Calculated properties

- CuZn [Pm$\bar{3}$m], mode I cleavage on (110), both surfaces Cu–Zn terminated, initial interplanar distance 2.06 Å at the cleavage plane: r²SCAN broken-bond density 66.4 per nm², elastic stiffness C′_33 (x′_3 along the plane normal) 248 GPa
- TaN (tantalum nitride) [P$\bar{6}$2m], mode I cleavage on (11$\bar{2}$0), ε phase, cleaved between planes 1.58 Å apart, N-terminated on one face and Ta-terminated on the other: r²SCAN broken-bond density 19.1 per nm², elastic stiffness C′_33 (x′_3 along the plane normal) 564 GPa